Task: estimate the HSE06+D3 result for Cu2HgSiTe2Se2 [C2].
Answer: magnetic moment 0.00 μB/atom

Q: What does r²SCAN give for orthorhombic MoSiB [Cmcm]?
A: The density is 6.82 g/cm³, the energy above competing phases is 164 meV/atom and the states at Fermi level is 0.40 per eV per atom.

Q: What does r2SCAN+U+rVV10 give for triclinic Cu7V6O19 [P-1]?
A: The bulk modulus is 139 GPa.

Task: estimate the r²SCAN result for the orthorhombic PdZnIn (021) surface [Cmcm].
Answer: surface energy 1.01 J/m2

Q: What does RPBE give for the (110) surface of Co2FeAl [Fm-3m] (slab: large)?
A: The adsorption energy of C by RPBE is 1.48 eV, the adsorption energy of O by RPBE is -0.45 eV and the adsorption energy of C less that of O by RPBE is 1.929 eV.

Q: What does the study of adsorption in the RPA (on RPBE's orbitals and structures) give for the (111) surface of Sc5ZrN6 [C2/m]?
A: The energy of CO on one atom less that at its best other site, in the RPA is 0.39 eV.

Task: estimate the r2SCAN+rVV10 result for orthorhombic La3GaSe2 [Fddd].
Answer: volume 29.3 Å³/atom

Task: estimate the r²SCAN result for the trigonal Fe2Co3Ga (10-12) surface [P-3m1].
Answer: adsorption energy of H by r2SCAN -0.73 eV, adsorption energy of N by r2SCAN -0.66 eV and adsorption energy of H less that of N by r2SCAN -0.067 eV